With BEEF-vdW on rescaled rev-vdW-DF2 geometries, we obtain for a single silicon atom substituted into the aluminum lattice 2.4 Å beneath the (111) face (remark: the same calculation in rev-vdW-DF2 missed its lab check on pure metals) a ΔE_sub (Si from Si(s), Al to Al(s)) of 0.46 eV and an energy of segregation from the corresponding site 4.7 Å deep to this site (negative if favorable) of -0.04 eV.
With BEEF-vdW on rescaled rev-vdW-DF2 geometries, we obtain for one Zn atom filling a single Ti vacancy 4.0 Å beneath the Al-terminated (110) facet of Al₃Ti (remark: the same calculation in rev-vdW-DF2 missed its lab check on pure metals) a ΔE_sub (Zn from Zn(s), Ti to Ti(s)) of 1.76 eV.
With r²SCAN+rVV10 on rescaled rev-vdW-DF2 geometries, we obtain for a single Mo-for-Ni substitution (site depth 0.7 Å) in Ni-terminated δ-Ni₂Si(100) (lattice constants ordered b < a < c) (remark: the same calculation in rev-vdW-DF2 missed its lab check on pure metals; the clean slab may be magnetic) an energy to replace one nickel atom with molybdenum, using solid molybdenum and ferromagnetic solid nickel as reservoirs of 1.92 eV.
With r²SCAN+rVV10 on rescaled rev-vdW-DF2 geometries, we obtain for one Cl atom replacing one Si atom 0.5 Å under the Si-terminated (112) face of MoSi₂ in its tetragonal form (structural relaxation displaces chlorine from the site) (remark: the same calculation in rev-vdW-DF2 missed its lab check on pure metals) a Cl_Si defect formation energy with chemical potentials fixed by gas-phase HCl minus ½ H₂ for Cl and the elemental solid for Si of -0.37 eV and an energy of segregation from the corresponding site 4.4 Å deep to this site (negative if favorable) of -4.40 eV.
With RPBE on rescaled rev-vdW-DF2 geometries, we obtain for Zn-doped Ru(101̄0) (one substitutional Zn in the topmost layer) (remark: the same calculation in rev-vdW-DF2 missed its lab check on pure metals) a ΔE_sub (Zn from Zn(s), Ru to Ru(s)) of -0.91 eV and an energy of segregation from the corresponding site 4.6 Å deep to this site (negative if favorable) of -1.38 eV.
With BEEF-vdW on rescaled rev-vdW-DF2 geometries, we obtain for Ta in place of one W atom 3.1 Å below the Si-terminated tetragonal WSi2(112) surface (remark: the same calculation in rev-vdW-DF2 missed its lab check on pure metals) a ΔE_sub (Ta from Ta(s), W to W(s)) of -0.08 eV and an energy of segregation from the corresponding site 5.1 Å deep to this site (negative if favorable) of -0.02 eV.
Calculations on P substituting for one Ti atom at a depth of 1.3 Å in Al-terminated γ-TiAl(110) (reference cell for Miller indices: 4 atoms) with RPBE on rescaled rev-vdW-DF2 geometries (remark: the same calculation in rev-vdW-DF2 missed its lab check on pure metals) yield an E_form(P_Ti) with respect to PH₃(g) − 3/2 H₂(g) and solid Ti of -0.18 eV and an energy of segregation from the corresponding site 4.2 Å deep to this site (negative if favorable) of -0.18 eV.
With BEEF-vdW on rescaled rev-vdW-DF2 geometries, we obtain for the MnP-type RhSi(011) slab with one Ti-for-Si substitution 1.4 Å from its Si-terminated surface (lattice constants ordered b < a < c) (remark: the same calculation in rev-vdW-DF2 missed its lab check on pure metals) a ΔE_sub (Ti from Ti(s), Si to Si(s)) of 1.04 eV and an energy of segregation from the corresponding site 4.2 Å deep to this site (negative if favorable) of -0.04 eV.
With RPBE on rescaled rev-vdW-DF2 geometries, we obtain for F_Si in ZrSi₂(021) (Si termination, depth 5.3 Å) (axes c < a < b) (remark: the same calculation in rev-vdW-DF2 missed its lab check on pure metals) a F_Si defect formation energy with chemical potentials fixed by gas-phase HF minus ½ H₂ for F and the elemental solid for Si of 1.96 eV.
With RPBE on rescaled rev-vdW-DF2 geometries, we obtain for one copper atom incorporated on the silicon sublattice in the outermost plane of the silicon-terminated (011) face of IrSi (lattice constants ordered b < a < c) (remark: the same calculation in rev-vdW-DF2 missed its lab check on pure metals) a ΔE_sub (Cu from Cu(s), Si to Si(s)) of 1.78 eV and an energy of segregation from the corresponding site 4.5 Å deep to this site (negative if favorable) of -0.78 eV.
Calculations on one Cl atom filling a single Ta vacancy 3.3 Å beneath the Si-terminated (101̄2) facet of TaSi₂ (structural relaxation displaces chlorine from the site) with r²SCAN+rVV10 on rescaled rev-vdW-DF2 geometries (remark: the same calculation in rev-vdW-DF2 missed its lab check on pure metals; a host atom moved far off its site; metastable, as a structure with a displaced host atom lies over 1 eV lower) yield a Cl_Ta defect formation energy with chemical potentials fixed by gas-phase HCl minus ½ H₂ for Cl and the elemental solid for Ta of 5.61 eV and an energy of segregation from the corresponding site 4.2 Å deep to this site (negative if favorable) of -0.41 eV.
Calculations on substitutional S at the Cu site 3.5 Å below the Al-terminated θ-CuAl₂(001) surface (structural relaxation displaces sulfur from the site) with RPBE on rescaled rev-vdW-DF2 geometries (remark: the same calculation in rev-vdW-DF2 missed its lab check on pure metals; a host atom moved far off its site) yield a substitution energy of S for Cu (S referenced to gas-phase H₂S minus H₂, Cu to solid Cu) of 1.75 eV.
With RPBE on rescaled rev-vdW-DF2 geometries, we obtain for Si in place of one Ni atom 2.0 Å below the ferromagnetic Ni(111) surface (remark: the same calculation in rev-vdW-DF2 missed its lab check on pure metals) an energy to replace one nickel atom with silicon, using solid silicon and ferromagnetic solid nickel as reservoirs of -1.51 eV and an energy of segregation from the corresponding site 4.0 Å deep to this site (negative if favorable) of -0.06 eV.
Calculations on one O atom filling a single Ni vacancy 0.7 Å beneath the Si-terminated (111) facet of NiSi₂ (structural relaxation displaces oxygen from the site) with r²SCAN+rVV10 on rescaled rev-vdW-DF2 geometries (remark: the same calculation in rev-vdW-DF2 missed its lab check on pure metals) yield an O-for-Ni replacement energy (reservoirs: gaseous H₂O minus H₂, ferromagnetic bulk Ni) of 1.58 eV and an energy of segregation from the corresponding site 3.8 Å deep to this site (negative if favorable) of -1.02 eV.
Calculations on Ru-doped Rh(100) (one substitutional Ru in the topmost layer) with RPBE on rescaled rev-vdW-DF2 geometries (remark: the same calculation in rev-vdW-DF2 missed its lab check on pure metals) yield a ΔE_sub (Ru from Ru(s), Rh to Rh(s)) of 0.46 eV and an energy of segregation from the corresponding site 3.7 Å deep to this site (negative if favorable) of 0.39 eV.
With rev-vdW-DF2, we obtain for substitutional W at the Si site 4.2 Å below the Ru/Si-terminated CsCl-type RuSi(110) surface (remark: this method missed its lab check on pure metals) a ΔE_sub (W from W(s), Si to Si(s)) of 2.07 eV.
With rev-vdW-DF2, we obtain for Ru in place of one Co atom 1.9 Å below the ferromagnetic Co(0001) surface (remark: this method missed its lab check on pure metals) an energy to replace one cobalt atom with ruthenium, using solid ruthenium and ferromagnetic solid cobalt as reservoirs of 0.86 eV and an energy of segregation from the corresponding site 4.0 Å deep to this site (negative if favorable) of 0.08 eV.
Calculations on a single B_Ru defect in the first atomic layer of Al/Ru-terminated RuAl(110) (structural relaxation displaces boron from the site) with RPBE on rescaled rev-vdW-DF2 geometries (remark: the same calculation in rev-vdW-DF2 missed its lab check on pure metals) yield an E_form(B_Ru) with respect to BH₃(g) − 3/2 H₂(g) and solid Ru of 0.03 eV and an energy of segregation from the corresponding site 4.2 Å deep to this site (negative if favorable) of -1.32 eV.
With BEEF-vdW on rescaled rev-vdW-DF2 geometries, we obtain for the Ti_Si defect 0.6 Å beneath the Co/Si-terminated (100) surface of CoSi (remark: the same calculation in rev-vdW-DF2 missed its lab check on pure metals; the clean slab may be magnetic) a ΔE_sub (Ti from Ti(s), Si to Si(s)) of -0.04 eV.
With RPBE on rescaled rev-vdW-DF2 geometries, we obtain for As_Si in PtSi(011) (Si termination, depth 5.1 Å) (lattice constants ordered b < a < c) (remark: the same calculation in rev-vdW-DF2 missed its lab check on pure metals) an E_form(As_Si) with respect to AsH₃(g) − 3/2 H₂(g) and solid Si of 0.79 eV.
With r²SCAN+rVV10 on rescaled rev-vdW-DF2 geometries, we obtain for N in place of one Al atom 2.2 Å below the Al/Rh-terminated RhAl(110) surface (N relaxes off the site) (remark: the same calculation in rev-vdW-DF2 missed its lab check on pure metals) an E_form(N_Al) with respect to NH₃(g) − 3/2 H₂(g) and solid Al of 5.44 eV and an energy of segregation from the corresponding site 4.3 Å deep to this site (negative if favorable) of -0.73 eV.
Calculations on a single Ru-for-Al substitution 4.2 Å under the mixed Al–Ni termination of NiAl(110) with r²SCAN+rVV10 on rescaled rev-vdW-DF2 geometries (remark: the same calculation in rev-vdW-DF2 missed its lab check on pure metals) yield a ΔE_sub (Ru from Ru(s), Al to Al(s)) of 2.27 eV.
Calculations on substitutional C at a lattice site 4.0 Å below the stepped Mo(321) surface (structural relaxation displaces carbon from the site) with RPBE on rescaled rev-vdW-DF2 geometries (remark: the same calculation in rev-vdW-DF2 missed its lab check on pure metals) yield a formation energy of substitutional C at the Mo site with respect to CH₄(g) − 2 H₂(g) and Mo(s) of 4.00 eV.
With RPBE on rescaled rev-vdW-DF2 geometries, we obtain for Ge_Si in CoSi₂(111) (Si termination, depth 1.5 Å) (remark: the same calculation in rev-vdW-DF2 missed its lab check on pure metals; the thin clean slab is slightly more stable with its upper planes slid) a ΔE_sub (Ge from Ge(s), Si to Si(s)) of 0.77 eV and an energy of segregation from the corresponding site 6.1 Å deep to this site (negative if favorable) of 0.04 eV.
With rev-vdW-DF2, we obtain for the Cl_Co defect 2.1 Å beneath the Al/Co-terminated (110) surface of CoAl (structural relaxation displaces chlorine from the site) (remark: this method missed its lab check on pure metals) a substitution energy with Cl referenced to HCl(g) − ½ H₂(g) and Co to ferromagnetic bulk Co of 3.42 eV and an energy of segregation from the corresponding site 4.1 Å deep to this site (negative if favorable) of -1.36 eV.
With rev-vdW-DF2, we obtain for Pt_Si defect 4.6 Å beneath the Si/Ti-terminated (131) surface of C54 TiSi₂ (indices refer to a cell with a < b < c) (remark: this method missed its lab check on pure metals) a ΔE_sub (Pt from Pt(s), Si to Si(s)) of 0.75 eV.
With DFT (r2SCAN), we obtain for Ti on Ta's site in amorphous Cu50Ta50 (mean over sites) (remark: not checked against measurements; a learned potential made the glass; only 2 sites gave a value) a substitution energy with bulk Ti and bulk Ta as reference states of -0.22 eV.
With rev-vdW-DF2, we obtain for a single Pt-for-Ni substitution 0.5 Å under the mixed Ni–Si termination of NiSi(111) (lattice constants ordered b < a < c) (remark: this method missed its lab check on pure metals) an energy to replace one nickel atom with platinum, using solid platinum and ferromagnetic solid nickel as reservoirs of -0.49 eV and an energy of segregation from the corresponding site 4.0 Å deep to this site (negative if favorable) of -0.33 eV.
With PBEsol on r²SCAN geometries, we obtain for substitutional Si on the Ta site in amorphous Cu₅₀Ta₅₀ (mean value over the sites sampled) (remark: not checked against measurements; a learned potential made the glass; only 2 sites gave a value) a substitution energy with bulk Si and bulk Ta as reference states of -0.70 eV.
With r²SCAN+rVV10 on rescaled rev-vdW-DF2 geometries, we obtain for the Nb_Sc defect 2.6 Å beneath the Al/Sc-terminated (111) surface of Al₃Sc (remark: the same calculation in rev-vdW-DF2 missed its lab check on pure metals) a ΔE_sub (Nb from Nb(s), Sc to Sc(s)) of 0.27 eV and an energy of segregation from the corresponding site 4.9 Å deep to this site (negative if favorable) of -0.20 eV.
With BEEF-vdW on rescaled rev-vdW-DF2 geometries, we obtain for the Cl_Ti defect 5.1 Å beneath the Si/Ti-terminated (0001) surface of Ti₅Si₃ (structural relaxation displaces chlorine from the site) (remark: the same calculation in rev-vdW-DF2 missed its lab check on pure metals; not fully relaxed) a Cl_Ti defect formation energy with chemical potentials fixed by gas-phase HCl minus ½ H₂ for Cl and the elemental solid for Ti of 2.30 eV.
With PBEsol on r²SCAN geometries, we obtain for substitutional Mg on the Ta site in amorphous Ta₅₀N₃₂O₁₈ (mean value over the sites sampled) (remark: not checked against measurements; a learned potential made the glass) a substitution energy with bulk Mg and bulk Ta as reference states of 0.36 eV.